r²SCAN predicts that KAlPH in P63mc has a me* of 0.42 m_e. r²SCAN predicts that cubic KSrHgAs in #216 has a me* of 0.21 m_e. rVV10 predicts that monoclinic Sn2ZrF8 in #12 (remark: doubtful) has a me* of 1.20 m_e. GGA-PBEsol gives trigonal Cs3H2F in #164 a me* of 0.53 m_e. r²SCAN predicts that SrCaCdAsP in Cmc21 (remark: doubtful) has a me* of 0.18 m_e. r²SCAN gives rhombohedral Sr3Ca3SiS8 in #166 a me* of 0.40 m_e. GGA-PBEsol predicts that CuAl4GaO8 in R3m has a me* of 0.33 m_e. mBEEF predicts that tetragonal Ca4SbTe2Cl in #139 (remark: doubtful) has a me* of 0.43 m_e. r²SCAN predicts that MgHg3SeTe3 in R3m has a me* of 0.04 m_e. r²SCAN predicts that rhombohedral FrRb2Ag3Bi2 in #166 has a me* of 0.29 m_e. r²SCAN gives Mg3ZnSi2O8 in Cm a me* of 0.41 m_e. r²SCAN predicts that BeLi2Cl4 in I-42m has a me* of 0.49 m_e. HSE06+D3(BJ) predicts that Hf2ThO3I6 in Cm has a me* of 0.46 m_e. r²SCAN gives tetragonal LiAlSe2 in #140 a me* of 0.24 m_e. LDA gives rhombohedral Al4PAs2Sb in #160 a me* of 0.33 m_e. r²SCAN predicts that monoclinic Rb2PbZn2S4 in #12 has a me* of 0.51 m_e. LDA gives CsNaCdS2 in I-4m2 a me* of 0.23 m_e. WC gives cubic Cs3AgBr4 in #221 a me* of 0.36 m_e. GGA-PBEsol predicts that cubic Y2Si2O7 in #227 has a me* of 1.21 m_e. r²SCAN gives LiGaSe2 in I-42d a me* of 0.28 m_e. r2SCAN+D3(BJ)-ATM predicts that YLuTi2N2O4 in C2 has a me* of 0.84 m_e. HSE gives monoclinic La2Ba2S3OCl2 in #6 a me* of 0.58 m_e. r²SCAN gives tetragonal MgGa2Se4 in #82 a me* of 0.21 m_e. r²SCAN predicts that monoclinic InAl2Ga2PAs4 in #8 has a me* of 0.10 m_e. HSE predicts that rhombohedral CsRbS in #166 has a me* of 0.36 m_e. r²SCAN predicts that tetragonal AlB4P4Sb in #82 has a me* of 0.33 m_e. rev-vdW-DF2 predicts that monoclinic CaThBr6 in #12 (remark: doubtful) has a me* of 2.12 m_e. TM predicts that rhombohedral Sr3Sc4O9 in #166 has a me* of 0.61 m_e. HSE gives rhombohedral Zn5S3SeTe in #160 a me* of 0.17 m_e. GLLB-SC predicts that tetragonal Mg3SeTe2 in #119 has a me* of 0.25 m_e. GGA-PBEsol gives monoclinic CsAuO2 in #12 (remark: doubtful: two programs disagree under PBEsol) a me* of 0.94 m_e. vdW-DF3-opt1 predicts that tetragonal KCs4CuO2Se in #123 has a me* of 0.47 m_e.